Calculated properties

DD-PBE0 on HSE06 geometries gives a H interstitial defect next to Si substituting for Hf (Hᵢ–Si_Hf) in ferroelectric orthorhombic hafnium dioxide (charge 0, spin 1/2, about C1 symmetry, nucleus: Hf with 7 O at 2.09 to 2.28 Å, 3.29 Å from the atom with the most spin) (remark: this charge is never the stable one; the electron may be partly the host's own; the isotropic part lacks core polarization) an isotropic hyperfine coupling constant of ¹⁷⁷Hf of 7.34 MHz and a ¹⁷⁷Hf anisotropic hyperfine parameter b (A∥ = a + 2b) of 0.64 MHz.

r2SCAN+rVV10//rev-vdW-DF2 predicts that the loss of one H atom from adsorbed BH₃ to the Ru(0001) surface, leaving BH₂* and H*, at a fluorine precoverage of 11.8 atoms per nm² (A = 1.02 nm²) (remark: the same calculation in rev-vdW-DF2 missed its lab check on clean surfaces' barriers; the barrier may be too high, as the path starts above the reactants' lowest state) has an Ea,rev (from separately adsorbed products) of 0.40 eV.

B2GP-PLYP-D3(BJ)//ωB97X-D3(BJ) gives the gas-phase dissociative ionization e⁻ + NbPhCl4 → NbCl4⁺ + Ph + 2 e⁻ (remark: not checked against measurements) a thermochemical threshold Eth(0 K) of 9.99 eV.

ωB97M-V/C-PCM//B3LYP-D4 gives the aqueous reaction of the OH⁻ ion with ZrF₃–OSi(OH)₃ (a molecular model of zirconium silicate) to cleave the Zr–O linkage (1 M etchant, +3 explicit H2O, hydrolytic cleavage) (remark: this method missed its lab check; includes the metal's uptake of water; the metal may hold too few waters; forms with a further bridge, which can be much lower, were left out) a free energy of the pre-reaction complex with respect to the isolated reactants at 25 °C of -181.7 kJ/mol, a G(TS) − ΣG(isolated reactants) for Zr–O bond cleavage at 25 °C of -118.6 kJ/mol and a Gibbs free energy of the product complex relative to the separated reactants at 25 °C of -157.3 kJ/mol.

r2SCAN predicts that an O atom (bonded to 1 Ga and 2 Zn; 3.20 Å from the defect) at an O vacancy (charge +2; the missing O was bonded to 1 Ga and 3 Zn; nearest metals Ga at 2.1 Å, Zn at 2.7 Å, Zn at 2.8 Å, Zn at 2.9 Å and Ga at 3.2 Å) in amorphous Ga-Zn oxide (Ga:Zn = 1:1) (remark: such values missed their lab check; a learned potential made the glass; includes a lasting rearrangement of the glass) has a ¹⁷O quadrupolar coupling constant C_Q of 5.66 MHz and a quadrupolar asymmetry parameter ηQ of 0.26.

optB88-vdW//rev-vdW-DF2 gives CHNH* → CNH* + H* on the Al-terminated Ni₂Al₃(10-11) surface (remark: not checked against measurements) a ΔrE for separately adsorbed species of 0.84 eV.

r2SCAN+rVV10 gives a free-standing (-111) film of 6 cation layers cut from monoclinic (P21/c) HfO2 (bare, doped with 1 Si for Hf per 44 Å² cell, dopants in the second cation layer) (remark: not checked against measurements) a mean doping-induced bond-vector change in cation layer 1 from the dopant-side face of 0.11 Å, a mean doping-induced bond-vector change in cation layer 2 from the dopant-side face of 0.29 Å, a mean doping-induced bond-vector change in cation layer 3 from the dopant-side face of 0.13 Å, a mean doping-induced bond-vector change in cation layer 4 from the dopant-side face of 0.06 Å, a mean doping-induced bond-vector change in cation layer 5 from the dopant-side face of 0.03 Å and a mean doping-induced bond-vector change in cation layer 6 from the dopant-side face of 0.02 Å.

PBEsol with a finer k-mesh on r2SCAN+rVV10 geometries gives a short-circuited NbN(111)/Al₀.₈₆B₀.₁₄N(0001)/NbN(111) capacitor with a wurtzite film and Nb-terminated electrodes (8-cation-layer film, minority cations ordered in zigzag chains, rocksalt NbN electrodes strained to the film lattice, monodomain) (remark: the same calculation in r2SCAN+rVV10 missed its lab check; an electrode reconstructed; an interface reacted; includes any change in the interface's bonding) a change in the interfacial barrier EC − EF on ferroelectric switching (P away from minus toward the electrode) of -0.40 eV.

r2SCAN gives B in the Σ11 (113) symmetric grain boundary with a [1-10] tilt axis in bcc W (with 1.0 solute atoms per square nanometre) (remark: this method missed its lab check) a minimum segregation energy over all sites, relative to the most stable bulk W site (negative if bound) of -4.48 eV.

RPBE//rev-vdW-DF2 gives the reaction Ni(iPr-amd)2* → Ni(CH3CH(CH2)NC(CH3)NCH(CH3)CH3)(iPr-amd)* + H* on Al/Ni-terminated NiAl(110) precovered with 3.0 C2H5 per nm² (1.64 nm² cell, iPr-amd: N,N'-diisopropylacetamidinate) (remark: the surface itself rearranges; any barrier to entering the layer is left out) an Ea,app (from the gas-phase reactant) of 4.28 eV.

r2SCAN+rVV10 predicts that the band of the Si-O stretch of OH bonded to Si (the higher in wavenumber of 2 such; one mode per cell) at the reacting site after the step O-SiMe3* + SiH(NMe2)3 → O-SiH(NMe2)2* + SiMe3(NMe2) (earlier: SiMe3(NMe2) binds at O-H and loses NMe2 as HNMe2) on α-cristobalite SiO2(101) with 4.9 single silanols per nm² (1.6 nm² cell) (remark: such values missed their lab check in r2SCAN+rVV10; the product may have lower forms) has a harmonic frequency of 974 1/cm and a harmonic wavenumber with deuterium substituted for hydrogen of 970 1/cm.

optB86b-vdW on r2SCAN geometries predicts that Os substituting for Si (OsSi) in nickel monosilicide [Pnma] (chemical-potential range limited by precipitation of the pure elements or by vacancies forming spontaneously, without other compounds as competing phases) (remark: not checked against measurements) has a solution energy of Os under Ni-rich conditions, relative to bulk Os of 2.11 eV and a solution energy of Os under Si-rich conditions, relative to bulk Os of 3.09 eV.

TASK predicts that interstitial O near the interface of Al2O3 on Al0.25Ga0.75N(0001) (3.8 Å into the amorphous Al2O3 from interface 1, the Ga face, (0001), of Al0.25Ga0.75N against Al2O3, bonded to 2 Al + 1 O at charge 0, bonded to 3 Al at charge -2) (remark: one site in one model; the same calculation in HSE06 missed its lab check) has an effective Hubbard correlation energy U of the defect at charge -1 of -0.11 eV.

ωB97X-D3(BJ) gives gaseous Cr(CO)5(PH3)⁺ (doublet, cation of: pentacarbonyl(phosphine)chromium) a ZPVE of 1.896 eV.

rev-vdW-DF2 + harmonic transition-state theory predicts that inward diffusion of N at the ferromagnetic Ni(111) surface (the most weakly bound atom of an adsorbed layer of 4.2 N atoms/nm² (2 per cell), with the others left on the surface, from its most stable site on the surface to that up to 2.15 Å deep) (remark: not checked against measurements; the saddle leads to a state with another adatom moved) has a common logarithm of the first-order rate constant (s⁻¹) at 200 °C of 2.8, a common logarithm of the first-order rate constant (s⁻¹) at 300 °C of 4.6 and a common logarithm of the first-order rate constant (s⁻¹) at 400 °C of 5.9.

RPBE on rescaled rev-vdW-DF2 geometries predicts that a layer of atomic H on the ferromagnetic Co(0001) surface (10.5 H atoms/nm²) (remark: the same calculation in rev-vdW-DF2 missed its lab check on pure metals) has a ΔE_ads per H atom referenced to ½ H₂(g), exothermic negative of -0.36 eV.